First-principles data

4H-SiC [P63mc, #186], complex of a vacant silicon site and a vanadium-for-silicon substitution, 4H polytype, charge -2, spin 1/2, on the hexagonal site of Si and the quasi-cubic site of Si, about C1 symmetry, nucleus: Si with 4 C at 1.83 to 1.91 Å, 1.83 Å from the atom with the most spin, the lower in isotropic coupling's size of 2 such by DFT-HSE06 (remark: the ground state is unsure; the isotropic part lacks core polarization) -> eigenvalue of A(²⁹Si) closest to zero 27.0 MHz, ²⁹Si hyperfine parameter A_2 (principal values ordered by magnitude) 27.3 MHz, largest-magnitude principal component of A(²⁹Si) 28.8 MHz